First-principles data

CrO2 (Pnma) | Boltzmann equation in the hybrid HSE06 (remark: without scattering by spins) | lattice thermal conductivity anisotropy ratio κ_max/κ_min at 300 K (BTE, HSE06) 2.69 | κL along the lowest-κ direction at 300 K (HSE06, BTE) 15.04 W m⁻¹ K⁻¹ | average lattice thermal conductivity at 300 K (HSE06) 24.47 W m⁻¹ K⁻¹
antiperovskite PbCa3O | r2SCAN meta-GGA | modulus of elasticity in shear 50 GPa | elastic modulus 117 GPa
strontium pyroantimonate (Imma), temperature: 300, mass of: Sr, mass: 40.1 | Boltzmann equation in the hybrid HSE06, with Sr's mass set to 40.1 | average lattice thermal conductivity at 300 K from the Boltzmann transport equation (HSE06, mass of one element changed) 5.29 W m⁻¹ K⁻¹ | largest principal value of the HSE06 BTE lattice thermal conductivity tensor at 300 K after mass substitution on one element 5.95 W m⁻¹ K⁻¹ | smallest principal value of the HSE06 BTE lattice thermal conductivity tensor at 300 K with the mass of one element artificially altered 4.55 W m⁻¹ K⁻¹ | HSE06 BTE anisotropy factor of κ_lat (max/min over directions) at T = 300 K with the mass of one atomic species changed 1.31 | mean lattice thermal conductivity κl at 300 K from HSE06 Boltzmann transport, with all elements monoisotopic and one assigned a different mass 5.30 W m⁻¹ K⁻¹ | average fractional linewidth Γ/ω at T = 300 K from the HSE06 phonon BTE with a fictitious mass for one atomic species 2.19 %
D019 Mg0.25Cd0.75 | isotropic Eliashberg theory in r²SCAN | Tc (isotropic Migdal–Eliashberg) 0.0 K [lab value: superconducting temperature 0.185 K (DO_19)]
La4P3Br (R-3m) | r2SCAN meta-GGA | magnetic moment 0.00 Bohr magnetons per atom
ScNd3O6 (R-3) | HSE06 hybrid DFT (remark: 4f levels left out) | theoretical energy gap 5.78 eV
Tm5Pt2 (C2/c) | r²SCAN+rVV10 | volumetric mass density 11.70 g/cc | formation energy ΔEcp relative to the most competing phases 16 meV/atom | density of states at the Fermi level 1.04 per eV per atom
MgCu2SiTe4 (I-42m) | r²SCAN with the gap of HSE06, with independent particles | maximum refractive index over all polarization directions at a wavelength of 1550 nm 3.02